First-principles data

*WF₃ → *WF₂ + *F over W(110) / optB88-vdW//rev-vdW-DF2 (remark: this method puts whole depositions too far uphill) / energy change of the surface reaction, each species adsorbed on its own: -0.03 eV